Calculated properties

At the r2SCAN+rVV10 level, La$_{3}$MgO in Cmmm, No. 65 shows an interband ε2 (0.5 eV) of 68, an interband ε2 (0.75 eV) of 49, an interband ε2 (1 eV) of 37, an interband ε2 (1.25 eV) of 31, an interband ε2 (1.5 eV) of 26 and an interband ε2 (2 eV) of 16.